At the SOGGA level, a film, in (110) orientation, of Rb₂MnCu₂Te₄ (about 8 Å thick (on the ordered crystal's own axes), with S for the outermost Te) shows a magnetic moment per atom of 0.3 μB/atom.